[r2SCAN] CaMgHf2O6 (Imm2): mean atomic volume = 12.2 Å³ per atom
[RS-DDH] ordered Sn0.5Si0.5O2 (Cmmm), +1% [001] uniaxial strain: computed E_g (direct) = 4.742 eV
[rVV10] BaGaAlSe4 (barium gallium aluminum selenide) (P4/nbm), +0.75% isotropic strain within the (001) plane: lowest Γ-point phonon frequency excluding acoustic modes (imaginary reported as negative) = 30.42 cm⁻¹
[vdW-DF2] PF5 (P63/mmc), under 0.5 GPa (remark: without LO-TO splitting): top zone-centre optical mode = 894 cm⁻¹